La3Pd4Si4 (010) surface (Immm), terminated by La3Pd4Si4 over La3Pd4Si4 by r2SCAN -> workfunction 3.6 eV
Y2FeGaC (100) surface (P4/mmm), terminated by YFeC over YGa by r2SCAN -> workfunction 3.1 eV